Computed values

Q: What does harmonic transition-state theory on RPBE//rev-vdW-DF2 give for the reaction SiH3Cl* → SiH3* + Cl* on Ni/Si-terminated NiSi(111) precovered with 1.9 dmap per nm² (1.54 nm² cell, dmap: 1-dimethylamino-2-propoxide) (remark: the layer has a lower arrangement that the search missed; the barrier may be too low, as DFT didn't follow the whole path)?
A: The 300 °C reverse rate constant per site at unit coverages, log10(k/s⁻¹) is 1.9 and the decadic logarithm of the reactive sticking coefficient at 300 °C in the absence of blocking by the layer is -10.0.

Task: estimate the harmonic transition-state theory on optB88-vdW//rev-vdW-DF2 result for the reaction CuH* + H* → Cu* + H2* on Al/Cu-terminated η2-CuAl(001) (axes b < c < a) (remark: the same calculation in rev-vdW-DF2 missed its lab check on barriers; the saddle is only one stage's, and another may be higher; DFT didn't follow the whole path).
Answer: 300 °C reverse rate constant per site at unit coverages, log10(k/s⁻¹) 9.9

Q: What does harmonic transition-state theory on rev-vdW-DF2 give for NH3(a) + F(a) → NH2(a) + HF(a) on Ni2Al3(10-11) (Al-terminated) (remark: this method missed its lab check on barriers)?
A: The 300 °C reverse rate constant per site at unit coverages, log10(k/s⁻¹) is 9.7.

Q: What does harmonic transition-state theory on RPBE//rev-vdW-DF2 give for the reaction N2O* → NO* + N* on Mo(110) precovered with 2.3 (EtCp) per nm² (1.75 nm² cell)?
A: The 300 °C reverse rate constant per site at unit coverages, log10(k/s⁻¹) is -7.0 and the decadic logarithm of the reactive sticking coefficient at 300 °C in the absence of blocking by the layer is 0.0.